Calculated properties

r2SCAN ΔSCF predicts that an O atom (of a hydroxyl; neighbours Zn at 2.03 Å (which has 5 O), In at 2.14 Å (3 O); H at 0.977 Å; 0.98 Å from the defect) at interstitial H (charge -1; as a hydroxyl; nearest metals Zn at 2.5 Å, Ga at 2.5 Å, In at 2.6 Å, In at 2.7 Å and Zn at 3.0 Å) in low-density amorphous InGaZnO4 (5.24 g/cm³) (remark: a learned potential made the glass; metals trap two of the electrons, and in HSE06 such forms are almost never as stable as charge +1; includes a lasting rearrangement of the glass; without the cell's charged background, about 0.2 eV higher per unit of positive charge) has a core-level O 1s binding-energy shift (relative to its element's mean in the defect-free film) of 0.78 eV.